{"formula": "H-transfer step from adsorbed CHCHCHCHC to the Ru(0001) surface, CHCHCHCHC* → CCHCHCHC* + H*", "xc": "RPBE//rev-vdW-DF2", "energy barrier for the surface reaction from the adsorbed initial state [eV]": 0.15}
{"formula": "freestanding (101)-oriented tetragonal ZrO₂ (P42/nmc) thin film with a thickness of 8 cation layers", "case": "indexed with a = 3.6 Å, b = 3.6 Å, c = 5.2 Å, 4 × (O → 2 F) per 45 Å² surface cell on each side", "xc": "one-shot HSE06 on r2SCAN+rVV10 orbitals and geometries", "remark": "not checked against measurements", "ΔE_bulk of the parent phase relative to the m-phase (P21/c) [meV per cation]": 96.6}
{"formula": "one Pt atom on free-standing nanoporous graphene with a H-terminated one-ring pore (6 C atoms removed, 6 rim atoms each bonded to one H)", "xc": "RPBE on r2SCAN+rVV10 geometries", "remark": "the same calculation in r2SCAN+rVV10 missed its lab check", "E_b at the lowest-energy site, relative to the free atom (positive = bound) [eV]": 1.66, "transition-state energy for penetration relative to the free atom [eV]": -0.53, "energy change from an adatom on the pristine sheet to the most stable site [eV]": -0.57, "energy relative to an adatom on the pristine sheet at the transition state for passing through [eV]": 0.56}
{"formula": "the gas-phase dissociation SiH2F2⁺ → SiH2F + F⁺", "xc": "ωB97M-V//ωB97X-D3(BJ)", "remark": "not checked against measurements", "E_diss at 0 K [eV]": 12.21}